First-principles data

formula; case; theory; remark; result
a Ga vacancy near the interface of Si3N4 on the polar faces of Al0.25Ga0.75N; 3.9 Å into the Al0.25Ga0.75N from interface 2, the N face, (000-1), of Al0.25Ga0.75N against Si3N4, at a site bonded to 4 N; DFT-HSE06; "one site in one model; the defect moves or rebonds away from this site; this method missed its lab check"; "trap energy ET − Ev in Al0.25Ga0.75N band-edge reference, vertical transition +4 → +3 1.08 eV; Franck-Condon relaxation energy in charge state +3 after the vertical transition from +4 0.80 eV; ΔQ = (Σ mi ΔR_i²)^½ between charge states +4 and +3 1.9 amu^½ Å"
H_i near the Al2O3/Al0.25Ga0.75N(0001) interface; 5.0 Å into the Al0.25Ga0.75N from interface 2, the N face, (000-1), of Al0.25Ga0.75N against Al2O3, bonded to 1 N at charge +1, bonded to 2 Al + 1 Ga at charge -1; DFT-HSE06; "one site in one model; a metastable level; this method missed its lab check"; "trap energy ET − Ev in Al0.25Ga0.75N band-edge reference, vertical transition 0 → -1 3.17 eV; Franck-Condon relaxation energy in charge state -1 after the vertical transition from 0 1.26 eV; trap energy ET − Ev in Al0.25Ga0.75N band-edge reference, vertical transition -1 → 0 0.86 eV; Franck-Condon relaxation energy in charge state 0 after the vertical transition from -1 1.05 eV; ΔQ = (Σ mi ΔR_i²)^½ between charge states 0 and -1 1.9 amu^½ Å"